Within PET-OMat-S (machine-learned potential), NaKHgTe [F-43m, #216] is found to have a formation energy of -0.70 eV per atom.
Ti3VC2N2 [Cmmm] was studied in r2SCAN+SOC, where its formation energy equals -1.39 eV per atom.
Within optB88-vdW, Ti2ZrS5Se [P3m1] is found to have a formation energy of -1.53 eV per atom.
CsPdO6Br [P312, #149] was studied in r2SCAN+D3(BJ)-ATM, where its formation energy equals -0.35 eV per atom.